First-principles data

Sr2Ca2Bi2S [I4/mmm]; hybrid DFT (HSE06); optical permittivity ε_opt: 9.01; real part of the refractive index: 3.00; optical birefringence: 0.105; sub-bandgap reflectance: 0.250; electronic polarizability volume: 40.8 Å³ per formula unit
Cu2InBSe4 [I-4]; DFT (r2SCAN); optical permittivity ε_opt: 9.33; ionic contribution to the dielectric constant: 2.46; real part of the refractive index: 3.05; optical birefringence: 0.020; sub-bandgap reflectance: 0.257; electronic polarizability volume: 28.9 Å³ per formula unit
rock-salt PbSe [Fm-3m]; r2SCAN and r2SCAN+rVV10; optical permittivity ε_opt: 17.6; ionic contribution to the dielectric constant: 180; real part of the refractive index: 4.19; optical birefringence: 0.000; sub-bandgap reflectance: 0.378; electronic polarizability volume: 11.7 Å³ per formula unit [measured: electronic permittivity 24 (cubic), refractive index 4.74 (at 10420 nm)]
Ca2Al2O5 [Ima2]; hybrid DFT (HSE06); optical permittivity ε_opt: 3.10; real part of the refractive index: 1.76; optical birefringence: 0.010; sub-bandgap reflectance: 0.076; electronic polarizability volume: 9.98 Å³ per formula unit
AgBi2VO6 [R3]; DFT (r2SCAN); optical permittivity ε_opt: 7.12; ionic contribution to the dielectric constant: 26.3; real part of the refractive index: 2.67; optical birefringence: 0.373; sub-bandgap reflectance: 0.207; electronic polarizability volume: 22.4 Å³ per formula unit
MgTe [P42/mnm]; hybrid DFT (HSE06); optical permittivity ε_opt: 4.78; real part of the refractive index: 2.19; optical birefringence: 0.000; sub-bandgap reflectance: 0.139; electronic polarizability volume: 9.25 Å³ per formula unit
MgGe2O5 [C2/c]; hybrid DFT (HSE06); optical permittivity ε_opt: 3.35; real part of the refractive index: 1.83; optical birefringence: 0.036; sub-bandgap reflectance: 0.086; electronic polarizability volume: 8.86 Å³ per formula unit
NaCuO2 [C2/m]; DFT (r2SCAN); optical permittivity ε_opt: 5.02; ionic contribution to the dielectric constant: 3.00; real part of the refractive index: 2.24; optical birefringence: 1.198; sub-bandgap reflectance: 0.147; electronic polarizability volume: 6.22 Å³ per formula unit
SbN2F5 [Immm]; hybrid DFT (HSE06); optical permittivity ε_opt: 1.90; real part of the refractive index: 1.38; optical birefringence: 0.043; sub-bandgap reflectance: 0.025; electronic polarizability volume: 7.17 Å³ per formula unit
Ruddlesden-Popper K3Ni2F7; hybrid DFT (HSE06); optical permittivity ε_opt: 2.17; real part of the refractive index: 1.47; optical birefringence: 0.010; sub-bandgap reflectance: 0.037; electronic polarizability volume: 11.4 Å³ per formula unit
TiS2 [R-3m]; r2SCAN and r2SCAN+rVV10; optical permittivity ε_opt: 14.3; ionic contribution to the dielectric constant: 71.7; real part of the refractive index: 3.78; optical birefringence: 1.905; sub-bandgap reflectance: 0.338; electronic polarizability volume: 12.4 Å³ per formula unit [measured: TiS2 (P-3m1): electronic permittivity 13.7 (in the basal plane, infrared reflectivity), refractive index 3.79 (at 589 nm, only one index listed)]
HoMoO4Br [P-1]; DFT (r2SCAN); optical permittivity ε_opt: 3.78; ionic contribution to the dielectric constant: 6.30; real part of the refractive index: 1.94; optical birefringence: 0.097; sub-bandgap reflectance: 0.103; electronic polarizability volume: 14.1 Å³ per formula unit